{"formula": "hydroxylated α-cristobalite SiO2(101) (single silanols, 4.9 OH/nm²)", "case": "band of the wag of CH2 bonded to C and Si (one mode per cell) at the reacting site after the step O-H* + Si(nPr)Cl3 → O-Si(nPr)Cl2* + HCl, in-plane cell area of 1.6 nm²", "xc": "rev-vdW-DF2", "remark": "not checked against measurements; the product may have lower forms", "surface-normal component of the infrared intensity per cell [km/mol]": 3.0}